Calculated properties

According to r2SCAN ΔSCF on r2SCAN+rVV10 geometries, a C atom (bonded to 2 H, N and C) of intact adsorbed (3-aminopropyl)triethoxysilane on hydroxylated monoclinic HfO2(-111) surface (2.3 terminal OH/nm², 2.3 bridging OH/nm²) (adsorbed at an areal density of 0.76/nm²) (remark: not checked against measurements; partly dissociated, with a bond stretched by over 18%; a bond of the surface opens) has a core-level C 1s binding-energy shift (relative to C bonded to 2 H, N and C in gaseous APTES) of 0.10 eV, an initial-state part of the C 1s shift (relative to C bonded to 2 H, N and C in gaseous APTES) of 1.21 eV and a final-state (screening) part of the C 1s shift (relative to C bonded to 2 H, N and C in gaseous APTES) of -1.11 eV.
At the ωB97M-V/C-PCM//B3LYP-D4 level, Si–N bond cleavage in Si(CH3)(OH)2-NHSiH3 (a cluster model of SiCN) by OH⁻ in aqueous solution (3 added explicit waters, c(etchant) = 1 mol/L, associative path instead of the lowest path located) (remark: this method missed its lab check; ωB97M-V's Si-N barriers are far below those from measured etch rates) shows a largest free energy barrier at 25 °C measured from the reactants or any preceding minimum of 68.6 kJ/mol.
According to transition-state theory on ωB97M-V//r2SCAN+rVV10, (cyclopentadienyl)tris(dimethylamido)hafnium adsorbed on a full inhibitor layer of butanoic acid (bound by nPrCOOH + NH2* → C4H7O2* + NH3; 4.3 per nm²) on a-Si3N4 with an areal density of 4.3 per nm² for NH2 and 4.3 per nm² for NH (surface cell area 1.16 nm², p = 10 Pa) (remark: not checked against measurements; one patch of a glass that a learned potential made; the slab has a lower form; with estimated vibrations) has a lg θ_eq for molecular adsorption at 250 °C, with no reactions considered of -6.3.
At the harmonic transition-state theory on RPBE//rev-vdW-DF2 level, the reaction HCOO* → HCO* + O* on Ru(0001) shows a log10 k_f(200 °C) in s⁻¹ of 1.0, a log10 k_f(300 °C) in s⁻¹ of 3.0, a log10 k_f(400 °C) in s⁻¹ of 4.4 and a base-10 logarithm of the per-site reverse rate constant in s⁻¹ at 300 °C and unit coverages of 3.9.
According to ωB97M-V//ωB97X-D3(BJ), the gas-phase dissociation WF5(NEt2)⁺ → WF4(NEt2)⁺ + F (remark: not checked against measurements; the ion is at best metastable) has a dissociation energy at 0 K of 3.06 eV.
According to ωB97M-V/C-PCM//B3LYP-D4, the aqueous cleavage of the Ga-As bond of Ga(OH)2(H2O)-AsH2 (a cluster model of GaAs) by water (6 further explicit waters, in pure water, hydrolysis) (remark: this method missed its lab check; the metal has fewer neighbors than in many solids, so may react far more easily than its film; the metal may hold too few waters; ωB97M-V's barriers on metals are below measured ones) has a largest free energy barrier at 25 °C measured from the reactants or any preceding minimum of 95.2 kJ/mol and a base-10 logarithm of the per-bond Eyring rate (s⁻¹) in neat water at 25 °C of -3.9.
At the BEEF-vdW on rev-vdW-DF2 geometries level, an ordered monolayer of the phosphonic acid C12H24F3O3P (R-PO(OH)2 → RPO3H* + H*, R = 12,12,12-trifluorododecyl, H* on a surface anion) on bare α-Al2O3(0001) (remark: not checked against measurements; a small difference, which magnifies errors; at one density or more, protons moved, so the layer isn't quite the equation's product; at one density or more, includes a rearrangement of the surface) shows a ΔE per added molecule (2.56 → 3.41 molecules/nm², ΔE < 0 favorable) of -2.2 eV.
According to r2SCAN meta-GGA, Hf0.5Zr0.5O2 (polar orthorhombic, Pca2_1) co-doped with Al on 6.25% and Y on 6.25% of cation sites, with charge-compensating vacancies on 3.12% of the O sublattice (zero stress, one Hf14Zr14Al2Y2O62 SQS supercell, best unconstrained minimum-energy path found for switching 32 f.u.) (remark: not checked against measurements) has a polarization switching barrier of 53.9 meV per formula unit.
At the ωB97M-V without VV10//ωB97X-D3(BJ) level, gaseous GeMe3(OiPr) (name: isopropoxytrimethylgermane) shows a permanent dipole moment (PDM) of 1.48 D.
According to RPBE on rescaled PBEsol geometries, the (210) surface of cubic Ta (tantalum) [Im-3m, no. 229] (unreconstructed (110) vicinal) (remark: not checked against measurements) has an E_surf of 2.37 J m-2. Experimentally, Ta (bcc, Im-3m) has a mean surface energy of 2.8 J/m².
At the r2SCAN meta-GGA level, heavily doped Ge (Fd-3m) with Tl substituting for 0.781% of the host atoms (3.4×10²⁰ cm⁻³) (regularly spaced neutral dopants, constrained to the pristine r2SCAN cell, no SO coupling, CBM assigned to the L point) (remark: not checked against measurements) shows a change in VBM energy due to doping, with the host atom cores as reference of 0.103 eV, a band-unfolding weight of the VBM state of 90 %, a VBM weight on Tl of 3.4 %, a doping-induced conduction band edge shift (aligned at the host cores) of 0.024 eV, a Bloch character retained by the conduction band edge of 98 % and a proportion of the CBM wavefunction residing on Tl of 0.3 %.
At the r2SCAN meta-GGA level, an O atom (bonded to 2 In and 1 Zn; 3.71 Å from the defect) at interstitial H (charge -1; as a hydroxyl; nearest metals Ga at 2.3 Å, In at 2.6 Å, Zn at 3.0 Å, Ga at 3.1 Å and In at 3.1 Å) in amorphous InGaZnO4 of low density (4.75 g/cm³) (remark: such values missed their lab check; a learned potential made the glass; metals trap two of the electrons, and in HSE06 such forms are almost never as stable as charge +1; the sign means little, as η is near 1) shows an electric quadrupole coupling constant C_Q of the O-17 nucleus of -5.49 MHz and a quadrupolar asymmetry of 0.94.